Calculated properties

When neutral V_{Br} (site 2 of 2) in Rb4AuBr3 (space group Cmmm, No. 65) (32-atom cell) is calculated with r2SCAN+D3(BJ)-ATM, the total spin moment per cell is 1 μ_B and the maximum site-projected spin moment is 0.020 μ_B.
We ran HSE06 on Si substituting for C in Sc2C (space group P-3m1) (1 in 9) and found that its substitutional energy is 1.9 eV.
When Co2Pt3 (space group Fmmm, No. 69) is calculated with r2SCAN, the electronic DOS in a window of about ±0.4 eV centered on the Fermi energy is 0.786 states/eV per atom, the near-E_F spin polarization is -55.81 %, the Voigt–Reuss–Hill shear modulus is 98.25 GPa, the VRH Young's modulus is 258.8 GPa, the maximum site-projected spin moment is 2.219 μ_B and the Poisson's ratio (Hill) is 0.317.
We ran optB86b-vdW on the (100) surface of PdAu2In (space group I-4m2) (10.3 Å film) (remark: doubtful) and found that its electronic DOS in a window of about ±0.2 eV centered on the Fermi energy is 0.465 states/eV per atom.
We ran PET-MAD-S 1.6 (machine-learned potential) on UWC2(001) (space group Pnma, No. 62) (11.0 Å film) and found that its E_surf is 2.8 J m⁻².
When Y_{La} in La6RhCo2 (space group P-31m, No. 162) (1 in 18) is calculated with r2SCAN, the electronic DOS in a window of about ±0.4 eV centered on the Fermi energy is 0.883 states/eV per atom.
When Cd4HgTeSSe3 (space group Pm) is calculated with PBEsol, the formation enthalpy is -0.4 eV/atom.
When Ga substituting for Ge in Bi2Ge3O9 (space group P63/m) (1 in 6) is calculated with r2SCAN, the substitutional energy is 1.7 eV.
When rock-salt lead(II) selenide is calculated with TPSS, the calculated widest band gap in the vicinity of the Fermi level is 0.426 eV and the calculated highest occupied to lowest unoccupied eigenvalue gap is 0.426 eV. In experiments on PbSe (Fm-3m), the band gap is 0.27 eV (halite).
We ran HSE06 on SrMgPd4Sn2(11-20) (space group R-3m, No. 166) (11.3 Å film) and found that its workfunction is 3.9 eV.
We ran r2SCAN+rVV10 on the (010) surface of Ta5Co (space group Cmmm) (19.9 Å film) and found that its E_surf is 3.0 J m⁻².
We ran PBEsol on a (100) film of Ag2Sn (about 7 Å thick) and found that its workfunction is 4.3 eV.
When Ti4AuZnC2(11-20) (space group P-6m2, No. 187) (7.6 Å film) is calculated with LDA (remark: doubtful: it includes the strain energy of another functional's geometry), the E_surf is 2.5 J m⁻².
We ran r2SCAN on ScHfZr2(001) (space group Pnma, No. 62) (19.2 Å film) and found that its workfunction is 3.2 eV.
When the (311) surface of PtAg3 (space group Pm-3m) (6.0 Å film) is calculated with HSE06, the calculated VBM–CBM gap is 0.0 eV.
When neutral Sn_{Ni} (next to 6 Sn and 3 Y) in YNiSn (space group P31m, No. 157) (27-atom cell, from the pure elements) is calculated with HSE06 (remark: doubtful: it includes the strain energy of another functional's geometry), the defect formation enthalpy ΔH_f is 2.4 eV.
We ran r2SCAN+D3(BJ)-ATM on the (100) surface of Cs2VF4 (space group I4/mmm) (6.3 Å film) (remark: not the ground state) and found that its ionization energy is 1.3 eV.
We ran r2SCAN on neutral V_{Pt} (next to 1 Fe, 7 Ni and 4 Pt) in FePt6Ni5 (space group Cmmm, No. 65) (36-atom cell, from the pure elements) and found that its defect formation enthalpy ΔH_f is 1.9 eV.
When Cd substituting for Al in YPt2Al3 (space group P6/mmm) (1 in 18) is calculated with PBEsol, the electronic DOS in a window of about ±0.4 eV centered on the Fermi energy is 0.403 states/eV per atom.
We ran r2SCAN+D3(BJ) on Mo_{Sn} in pyrite-type stannic oxide (6.25% Mo) and found that its total spin moment per cell is 1.926 μ_B and its maximum site-projected spin moment is 1.268 μ_B.
When IrBiS (space group P213) is calculated with PBEsol, the bulk modulus B is 146 GPa.
We ran LDA on AuCu3In(001) (space group Imma, No. 74) (19.1 Å film) (remark: doubtful: it includes the strain energy of another functional's geometry) and found that its E_surf is 1.7 J m⁻².
We ran HSE06 on neutral V_{Sb} (5-fold site) in Ba2Pd4AuSb3 (space group P-4m2, No. 115) (30-atom cell) and found that its electronic DOS in a window of about ±0.4 eV centered on the Fermi energy is 0.347 states/eV per atom.
We ran r2SCAN+rVV10 on B19′ NiTi(001) (13.9 Å film) and found that its workfunction is 4.1 eV.